DFT results

An inhibitor layer of (diethylamino)trimethylsilane (bound by SiMe3(NEt2) + H* → SiC3H9* + C4H11N) on a-SiO2 (4.1 OH/nm²) (A = 1.45 nm² per cell) was studied in r²SCAN+rVV10 (remark: this method missed its lab check on layers' densities and losses; one patch of a glass that a learned potential made; the slab has a lower form), where its reaction energy per added molecule from 0 to 0.7 per nm² equals -1.11 eV, its reaction energy per added molecule from 0.7 to 1.4 per nm² equals -1.09 eV, its reaction energy per added molecule from 1.4 to 2.1 per nm² equals -0.86 eV, its reaction energy per added molecule from 2.1 to 2.8 per nm² equals -0.71 eV and its reaction energy per added molecule from 2.8 to 3.4 per nm² equals -0.49 eV. Within ωB97M-V/SMD//B3LYP-D4, water-mediated Ge–F bond cleavage in aqueous [GeF4–F]⁻ (+3 explicit H2O, pure H2O, associative) (remark: this method missed its lab check) is found to have a ΔG‡(25 °C, largest rise from reactants or any earlier minimum) of 61.6 kJ mol⁻¹ and a log₁₀(k_TST/s⁻¹) per bond (pure H₂O, 25 °C) of 2.0. Within rev-vdW-DF2, dissociation of adsorbed SiCH3 into adsorbed CH3 and an adsorbed Si atom on Si-terminated NbSi2(10-12) (remark: this method missed its lab check; the surface itself rearranges) is found to have a barrier height from the adsorbed reactant to the transition state of 1.68 eV. Sb_Si in 4H-SiC (4H, hexagonal silicon site, +1 charge state, defect density 1e20 cm⁻³, electron-phonon scattering neglected) was studied in r²SCAN + T-matrix and Boltzmann transport (remark: this method missed its lab check on dopants that give free carriers; the defect's scattering is probably a little low), where its mean phonon-defect scattering rate τ⁻¹ at a frequency of 2 THz equals 1.1 ns⁻¹, its mean phonon-defect scattering rate τ⁻¹ at a frequency of 3 THz equals 10 ns⁻¹, its mean phonon-defect scattering rate τ⁻¹ at a frequency of 4 THz equals 95 ns⁻¹, its mean phonon-defect scattering rate τ⁻¹ at a frequency of 6 THz equals 230 ns⁻¹, its mean phonon-defect scattering rate τ⁻¹ at a frequency of 8 THz equals 74 ns⁻¹ and its mean phonon-defect scattering rate τ⁻¹ at a frequency of 12 THz equals 66 ns⁻¹. the conversion of [VO(O2)(OH)(H2O)2] to [VO(HO2)(O2)(H2O)2] in water with uptake of H2O2 and release of H2O (ligand, in any protonation state: peroxide) was studied in ωB97M-V/SMD//B3LYP-D4 with 12 explicit outer waters (remark: not checked against measurements, and ωB97M-V/SMD's mean absolute error on binding constants is 1.8 log units; a species may have a lower form), where its common logarithm of the reaction equilibrium constant at 25 °C equals 4.9 and its ΔG° of reaction at 25 °C equals -28.1 kJ mol⁻¹. The etch step *Hf + *OH + HF(g) → *Hf-F + H2O(g) (HF turning OH into H2O) on a-HfO2 with 6.7 OH/nm² (surface area of 1.19 nm² per cell) was studied in r²SCAN+rVV10 (remark: not checked against measurements; a better way to the gas may need less; one patch of a glass that a learned potential made; other bonds change too), where its overall activation energy with desorption included, taken as the largest climb from any state to a later one equals 0.97 eV. cyclo[CCHCHCHCHCH]* + O* → cyclo[CCCHCHCHCH]* + OH* on Ru(10-15) was studied in optB88-vdW//rev-vdW-DF2 (remark: the same calculation in rev-vdW-DF2 missed its lab check), where its energy barrier measured from the isolated adsorbed reactants equals 1.67 eV. Within HSE06, Ge on Al's site next to a vacancy of Al in theta-Al2O3 (C2/m) (in the lowest form on its migration path) (remark: not checked against measurements) is found to have a relaxation volume (charge state -2, electron reservoir at the VBM) of 2.1 Å³ and a trace of the relaxation volume tensor for q = -2, EF at the CBM of -12.4 Å³. the reaction Ni(CH2CHCH2)2* + H* → Ni(CH2CHCH2)* + CH3CHCH2* on Ni-terminated δ-Ni2Si(100) (axes b < a < c) was studied in rev-vdW-DF2 (remark: this method puts whole depositions too far uphill), where its reaction energy E_rxn, non-interacting separate adsorbates equals -0.74 eV. an O vacancy near the interface of amorphous Al2O3 on amorphous In3GaZn2O8 (2.6 Å into the amorphous In3GaZn2O8 from interface 1, at a site bonded to 3 In + 1 Zn) was studied in HSE06 (remark: one site in one model; the glass itself may hold the carrier; the defect moves or rebonds away from this site; a lower structure may be missing; this method missed its lab check; includes rebonding), where its configuration coordinate displacement ΔQ for the +2/0 transition equals 21.4 amu^½ Å. gaseous AuMe(PH3) (name: methyl(phosphine)gold) was studied in ωB97X-D3(BJ), where its net Hirshfeld charge on the Au atom equals 0.10 e, its methyl ligand charge (Hirshfeld) equals -0.28 e and its Hirshfeld (stockholder) charge on the phosphane ligand equals 0.18 e. Within PBEsol + transition-state theory with r²SCAN vibrations, Al_Os-V_Os pair in tetragonal Os2Al3 (I4/mmm, #139) (remark: the same calculation in r2SCAN missed its lab check on diffusion in compounds; a lower path may exist; uses lower magnetic states in which it wasn't relaxed) is found to have a log10 Dd ∥ c (defect diffusivity in cm²/s, T = 300 °C) of -27.7.